DFT results

Calculations on SrPbHfTiO6 [Pmmm] (-3% biaxial strain in the (001) plane) with LDA yield a calculated band gap of 2.15 eV.